Calculated properties

According to DFT (r2SCAN), NaMnO₂ [#15] has a net magnetization of 0.00 μB/atom.
According to r2SCAN+D4, Bi₃(C₂O₄)₂Cl₅ [#1] has a net magnetization of 0.00 μB/atom.
According to DFT (r2SCAN), Er₂NiGe₆ [#38] (remark: 4f moments left out) has a net magnetization of 0.00 μB/atom.
According to DFT-PBE, Ce2Si3 [Cmcm] has a net magnetization of 0.00 μB/atom.
At the hybrid DFT (HSE06) level, TlAuF₄ [#140] shows a net magnetization of 0.00 μB/atom.
According to DFT-PBE, YbPd₂Al₃ [#191] has a net magnetization of 0.00 μB/atom.
At the DFT (r2SCAN) level, FeBeB [#189] shows a net magnetization of 0.00 μB/atom.
At the r2SCAN+U+rVV10 level, Tl3CrBrCl4 [I4/mcm] shows a net magnetization of 0.00 μB/atom.
According to DFT-PBE, LiBa₄Sb₃O₁₂ [#229] has a net magnetization of 0.00 μB/atom.
According to r2SCAN+U, FeCl₃ [#12] has a net magnetization of 0.00 μB/atom.
At the r2SCAN+rVV10 level, FeS [#136] shows a net magnetization of 0.00 μB/atom.
At the DFT-PBE level, CaF₂ [#189] shows a net magnetization of 0.00 μB/atom.
According to DFT-PBE, Li₂V₅F₁₂ [#148] has a net magnetization of 0.00 μB/atom.
According to r2SCAN+U, Ni₂Mn₃Ti₃O₁₂ [#146] (remark: the magnetic order is undecided) has a net magnetization of 0.55 μB/atom.
According to DFT (r2SCAN), LaNb2VO6 [Amm2] has a net magnetization of 0.00 μB/atom.
At the r2SCAN+rVV10 level, CsBaBi [#62] shows a net magnetization of 0.00 μB/atom.
At the DFT (r2SCAN) level, YZr3Co8In4 [Pm-3m] shows a net magnetization of 0.00 μB/atom.
At the DFT (r2SCAN) level, LaOsBH [#129] shows a net magnetization of 0.00 μB/atom.
According to r2SCAN+U, MgFe₂O₄ [#14] has a net magnetization of 0.00 μB/atom. Measurements on MgFe2O4 (spinel, Fd-3m) find a saturation moment per atom of 0.157 μB.
According to hybrid DFT (HSE06), AlTaO₄ [#12] has a net magnetization of 0.00 μB/atom.
According to DFT (r2SCAN), ThTi₂N₄ [#57] has a net magnetization of 0.00 μB/atom.
According to DFT (r2SCAN), CuZn [Cmmm] has a net magnetization of 0.00 μB/atom.
At the DFT-PBE level, Hf₃Co₂Si₃ [#63] shows a net magnetization of 0.00 μB/atom.
According to DFT (r2SCAN), Fe4CoIr3 [Im-3m] has a net magnetization of 2.21 μB/atom.